First-principles data

rhombohedral ordered Ga$_{0.75}$Al$_{0.25}$P$_{0.75}$As$_{0.25}$ in No. 160, neutral P-on-As antisite, 32-atom cell, from the pure elements / SCAN (remark: doubtful: it includes the strain energy of another functional's geometry) / formation energy -0.2 eV
fcc Pt, neutral single vacancy, 27-atom cell, from the pure elements / DFT (PBEsol) (remark: doubtful: it includes the strain energy of another functional's geometry) / formation energy 1.4 eV [observed: Pt (Fm-3m): vacancy formation energy 1.3 eV (average of experimental values)]
monoclinic In$_3$GaN$_3$As in No. 6 / DFT-LDA (remark: doubtful: it includes the strain energy of another functional's geometry) / heat of formation 0.0 eV per atom
rhombohedral CoPd in No. 166 / DFT (PBE) / density of states within about 0.2 eV of the Fermi energy 1.179 states/eV per atom / ⟨v$_F$⟩ 3.343 10⁵ m/s / DOS spin polarization near E$_F$ -76.33 % / max. atomic spin moment m$_s$ 1.933 μ_B [observed: CoPd (phase not stated): ordered moment 2 μB (for Co, neutron diffraction)]
trigonal HfSnS$_2$Se$_2$ in No. 156 / HSE06@PBE / calculated largest spacing between adjacent energy levels near the Fermi level 1.385 eV / calculated E$_{LUMO}$ − E$_{HOMO}$ 1.385 eV
M'-type YTaO$_4$ (010) surface, 10.8 Å film / PET-OMat-S (machine-learned potential) / surface energy 0.6 J m-2
PdNi2 in P-3m1, neutral O interstitial, 27-atom cell, Pd-rich / DFT (PBE) / formation energy 0.1 eV
trigonal ordered In$_{0.5}$Ga$_{0.5}$S$_{0.5}$Se$_{0.5}$ in No. 156, neutral Se-on-S antisite (next to 3 In), 32-atom cell, from the pure elements / PBE+D3 (remark: doubtful: it includes the strain energy of another functional's geometry) / formation energy 0.3 eV